DFT results

## LiSb2 (P4/mmm)
r²SCAN results
E_form: -0.2 eV/atom

## cubic double perovskite Cs2BiInBr6
r2SCAN+rVV10 results
E_form: -1.3 eV/atom

## lithium aluminate (P63mc)
r²SCAN results
E_form: -2.9 eV/atom
experiment: LiAlO2 (γ, P41212): formation enthalpy -1188.7 kJ/mol, or -3.0799 eV/atom (298.15 K, solution calorimetry)

## KNi2S3 (P-3m1)
r²SCAN results
E_form: -0.7 eV/atom

## ZrNSe (P-3m1)
r²SCAN results
E_form: -1.4 eV/atom

## RhSbTe (Pmn21)
r²SCAN results
E_form: -0.6 eV/atom

## Na5Li4Ca3O4 (P-3m1)
r²SCAN results
E_form: -1.5 eV/atom

## Na2CaPbO4 (P2/m)
GGA-PBEsol results
E_form: -1.8 eV/atom

## Na3Ti2Si2O8(PO4) (Cc)
r²SCAN results
E_form: -2.8 eV/atom

## ThBi (Pm-3m)
GGA-PBEsol results
E_form: -0.6 eV/atom

## K3Na3H2Te2 (R-3m)
r²SCAN results
E_form: -0.8 eV/atom

## Li3Rh (P-3m1)
r2SCAN+D4 results
E_form: 0.0 eV/atom

## Li2PtBi (F-43m)
r²SCAN results
E_form: -0.6 eV/atom

## SrZrN2 (P4/mmm)
r²SCAN results
E_form: -0.9 eV/atom

## Ca2Po5Te (P4/mmm)
r²SCAN results
E_form: -0.8 eV/atom

## lanthanum dibromide (I4/mmm)
r2SCAN+rVV10 results
E_form: -2.1 eV/atom

## barium hexachloroplatinate (R-3m)
r2SCAN+D3 results
E_form: -1.6 eV/atom
experiment: BaPtCl6 (phase not stated): formation enthalpy -284.9 kcal/mol (298 K)

## wolframite-type ScNbO4 (P2/c)
GGA-PBEsol results
E_form: -3.2 eV/atom

## Na2CaGeO4 (P21212)
r²SCAN results
E_form: -2.2 eV/atom

## Be(OH)F (Pmn21)
r²SCAN results
E_form: -2.4 eV/atom

## Mg2Ti3B2O4 (P-6m2)
r²SCAN results
E_form: -2.4 eV/atom

## LiHg3 (P63/mmc)
r²SCAN results
E_form: -0.2 eV/atom
experiment: formation enthalpy -26.8 kcal/mol

## Cs3K2AuSb2 (P63/mmc)
r2SCAN+rVV10 results
E_form: -0.6 eV/atom

## Ag3GaBr2Cl4 (P31m)
r2SCAN+D4 results
E_form: -0.8 eV/atom

## AgScP2Se6 (P-31c)
HSE06+D3 results
E_form: -0.6 eV/atom

## Tl2MnVCl6 (Fm-3m)
r2SCAN+U+rVV10 results
E_form: -1.4 eV/atom

## BaAg2Te2 (P-3m1)
r2SCAN+rVV10 results
E_form: -0.9 eV/atom

## AcCuTl (P-6m2)
GGA-PBE results
E_form: -0.2 eV/atom

## silver gallium selenide (P-4m2)
HSE results
E_form: -0.5 eV/atom
experiment: AgGaSe2 (I-42d): formation enthalpy -239.4 kJ/mol, or -0.6203 eV/atom (298 K, EMF)

## Cs3AlCl6 (Fm-3m)
r²SCAN results
E_form: -2.1 eV/atom

## CuZnSb (F-43m)
r²SCAN results
E_form: 0.0 eV/atom

## Lu4PbC2Sb (Pmma)
r2SCAN+rVV10 results
E_form: -0.8 eV/atom